monoclinic (P21/c) ZrO2 with C on 12.5% of the cation sites, stress-free, one quasi-random Zr28C4O64 cell; LDA (remark: not checked against measurements); orientationally averaged ε∞: 4.89
Ge:ZrO2, tetragonal P42/nmc, 12.5% cation-site substitution, dopants ordered into adjacent cation planes in turn perpendicular to the polar-phase b axis, fully relaxed Zr28Ge4O64 supercell; PBEsol (remark: not checked against measurements); orientationally averaged ε∞: 5.48
tetragonal ZrO2 in P42/nmc with La at 6.25% and Ti at 3.12% of the cation sites and O vacancies at 1.56% of the O sites for charge neutrality, fully relaxed, single Zr29La2TiO63 SQS; LDA (remark: not checked against measurements); orientationally averaged ε∞: 5.55
tetragonal (P42/nmc) ZrO2 with N on 6.25% of the anion sites and compensating vacancies on 3.12% of the O sites, stress-free, Zr32O58N4 cell; HSE06 (remark: not checked against measurements); orientationally averaged ε∞: 4.93
monoclinic (P21/c) HfO2 with La on 12.5% of the cation sites and W on 6.25% of the cation sites, stress-free, one quasi-random Hf26La4W2O64 cell; LDA (remark: not checked against measurements; the monoclinic phase is strongly distorted); orientationally averaged ε∞: 5.10
tellurium-doped Hf0.5Zr0.5O2 in the polar Pca2_1 phase, Te on 6.25% of cation sites, fully relaxed, single Hf15Zr15Te2O64 SQS; LDA (remark: not checked against measurements); orientationally averaged ε∞: 5.50
monoclinic (P21/c) HfO2 with La on 12.5% and Ti on 6.25% of cation sites and compensating vacancies on 3.12% of O sites, fully relaxed, single Hf26La4Ti2O62 SQS; LDA (remark: not checked against measurements); orientationally averaged ε∞: 5.09
Lu/Ta co-doped tetragonal ZrO2 (P42/nmc) with 3.12% Lu and 3.12% Ta on the cation sites, fully relaxed, single Zr30LuTaO64 SQS; r2SCAN+rVV10 (remark: not checked against measurements); orientationally averaged ε∞: 5.09
tin-doped ZrO2 in the polar Pca2_1 phase, Sn on 6.25% of cation sites, fully relaxed, single Zr30Sn2O64 SQS; r2SCAN+rVV10 (remark: not checked against measurements); orientationally averaged ε∞: 5.03
tetragonal (P42/nmc) phase of ZrO2 doped with La on 6.25% of cation sites, with 1.56% of the O sites vacant for charge compensation, epitaxial constraint: polar phase (001), biaxial strain -3%, orientation of lowest energy for this phase, 1 SQS, Zr30La2O63; r2SCAN+rVV10 (remark: not checked against measurements); orientationally averaged ε∞: 5.04
polar orthorhombic (Pca21) ZrO2 with Mg on 3.12% of the cation sites and Nb on 6.25% of the cation sites, stress-free, one quasi-random Zr29Nb2MgO64 cell; r²SCAN (remark: not checked against measurements); orientationally averaged ε∞: 5.08
tetragonal P42/nmc ZrO2 with Al substituting 12.5% of the cation sites and F substituting 6.25% of the anion sites, fully relaxed, single Zr28Al4O60F4 SQS; LDA (remark: not checked against measurements; the tetragonal cell is distorted, and is tetragonal only on average); orientationally averaged ε∞: 5.15
tetragonal (P42/nmc) Hf0.5Zr0.5O2 with Sm on 6.25% of the cation sites and compensating vacancies on 1.56% of the O sites, stress-free, one quasi-random Hf15Zr15Sm2O63 cell; HSE06 (remark: not checked against measurements; the tetragonal cell is distorted, and is tetragonal only on average); orientationally averaged ε∞: 4.53
polar orthorhombic (Pca21) HfO2 with N on 1.56% of the anion sites and F on 1.56% of the anion sites, fully relaxed Hf32O62NF supercell; PBEsol (remark: not checked against measurements); orientationally averaged ε∞: 5.15
Ce-doped t-ZrO2 (P42/nmc, 37.5% Ce on cation sites), fully relaxed, single Zr20Ce12O64 SQS; r2SCAN+rVV10 (remark: not checked against measurements); orientationally averaged ε∞: 5.84
Gd/Nb co-doped tetragonal HfO2 (P42/nmc) with 6.25% Gd and 6.25% Nb on the cation sites, fully relaxed, single Hf28Gd2Nb2O64 SQS; r2SCAN+rVV10 (remark: not checked against measurements; the tetragonal cell is distorted, and is tetragonal only on average); orientationally averaged ε∞: 4.81
Sn-doped t-Hf0.5Zr0.5O2 (P42/nmc, 6.25% Sn on cation sites), epitaxial constraint: polar phase (111), biaxial strain 0%, orientation of lowest energy for this phase, 1 SQS, Hf15Zr15Sn2O64; r²SCAN (remark: not checked against measurements); orientationally averaged ε∞: 4.84
polar o-HfO2 with 12.5% of the cations replaced by Pr and 3.12% of the O sites left vacant as compensation, fully relaxed, single Hf28Pr4O62 SQS; r2SCAN+rVV10 (remark: not checked against measurements; the polar phase is strongly distorted); orientationally averaged ε∞: 4.65
tetragonal (P42/nmc) ZrO2 with Er on 12.5% of the cation sites and compensating vacancies on 3.12% of the O sites, stress-free, one quasi-random Zr28Er4O62 cell; r2SCAN+rVV10 (remark: not checked against measurements); orientationally averaged ε∞: 4.96
monoclinic (P21/c) ZrO2 with Al on 12.5% and Si on 6.25% of cation sites and compensating vacancies on 3.12% of O sites, fully relaxed, single Zr26Al4Si2O62 SQS; HSE06 (remark: not checked against measurements; the monoclinic phase is strongly distorted); orientationally averaged ε∞: 4.19
tetragonal (P42/nmc) phase of HfO2 doped with In on 12.5% of cation sites, with 3.12% of the O sites vacant for charge compensation, fully relaxed, single Hf28In4O62 SQS; LDA (remark: not checked against measurements; the tetragonal cell is distorted, and is tetragonal only on average; the cell is held, and may deform if free); orientationally averaged ε∞: 5.14
tetragonal (P42/nmc) phase of ZrO2 doped with Ba on 3.12% of cation sites, with 1.56% of the O sites vacant for charge compensation, epitaxial constraint: polar phase (111), biaxial strain +2%, orientation of lowest energy for this phase, 1 SQS, Zr31BaO63; r2SCAN+rVV10 (remark: not checked against measurements; the tetragonal cell is distorted, and is tetragonal only on average); orientationally averaged ε∞: 5.03
tetragonal (P42/nmc) phase of Hf0.5Zr0.5O2 doped with Al on 12.5% of cation sites, with 3.12% of the O sites vacant for charge compensation, epitaxial constraint: polar phase (001), biaxial strain +2%, orientation of lowest energy for this phase, 1 SQS, Hf14Zr14Al4O62; r2SCAN+rVV10 (remark: not checked against measurements; the tetragonal cell is distorted, and is tetragonal only on average); orientationally averaged ε∞: 4.62
Y/P co-doped tetragonal Hf0.5Zr0.5O2 (P42/nmc) with 9.38% Y and 9.38% P on the cation sites, fully relaxed, single Hf13Zr13Y3P3O64 SQS; r2SCAN+rVV10 (remark: not checked against measurements; the tetragonal cell is distorted, and is tetragonal only on average); orientationally averaged ε∞: 4.61